With r2SCAN, we obtain for BIr2Mg2Sr (space group P4/mmm) a lightness in the CIE L*a*b* color space of 64, a CIE 1976 a* coordinate of 9, a color parameter b* of -3 and a CIE 1976 a,b chroma of 10.
With r2SCAN, we obtain for Cu3Pd2 (space group C2/m) a lightness in the CIE L*a*b* color space of 82, a CIE 1976 a* coordinate of 1, a color parameter b* of 6 and a CIE 1976 a,b chroma of 6.
With r2SCAN, we obtain for Ga5La (space group I4/mmm) a lightness in the CIE L*a*b* color space of 82, a CIE 1976 a* coordinate of 2, a color parameter b* of 1 and a CIE 1976 a,b chroma of 3.
With r2SCAN, we obtain for La2Ir2In (space group C2/c) a lightness in the CIE L*a*b* color space of 75, a CIE 1976 a* coordinate of 1, a color parameter b* of 1 and a CIE 1976 a,b chroma of 2.
Calculations on P3Sn4 (space group R-3m) with r2SCAN yield a lightness in the CIE L*a*b* color space of 87, a CIE 1976 a* coordinate of 1, a color parameter b* of -1 and a CIE 1976 a,b chroma of 2.
With r2SCAN, we obtain for IrPdCuGa (space group F-43m) a lightness in the CIE L*a*b* color space of 78, a CIE 1976 a* coordinate of 1, a color parameter b* of -1 and a CIE 1976 a,b chroma of 1.
With r2SCAN, we obtain for LaPdPb (space group P-62m) a lightness in the CIE L*a*b* color space of 77, a CIE 1976 a* coordinate of -1, a color parameter b* of 6 and a CIE 1976 a,b chroma of 7.
With r2SCAN, we obtain for Y2MnGa6 (space group Fm-3m) a lightness in the CIE L*a*b* color space of 79, a CIE 1976 a* coordinate of 2, a color parameter b* of 0.00 and a CIE 1976 a,b chroma of 2.
Calculations on AuGa7La2 (space group P-4m2) with r2SCAN yield a lightness in the CIE L*a*b* color space of 83, a CIE 1976 a* coordinate of 0.00, a color parameter b* of 1 and a CIE 1976 a,b chroma of 1.
Calculations on C20H20AsF6O4S8 (space group P-1) with r2SCAN+rVV10 yield a lightness in the CIE L*a*b* color space of 39, a CIE 1976 a* coordinate of -1, a color parameter b* of -12 and a CIE 1976 a,b chroma of 12.
With r2SCAN, we obtain for MgTiPt14 (space group P4/mmm) a lightness in the CIE L*a*b* color space of 88, a CIE 1976 a* coordinate of -2, a color parameter b* of 4 and a CIE 1976 a,b chroma of 4.
With r2SCAN, we obtain for Cu2GeLaSi (space group I4mm) a lightness in the CIE L*a*b* color space of 74, a CIE 1976 a* coordinate of -1, a color parameter b* of 0.00 and a CIE 1976 a,b chroma of 1.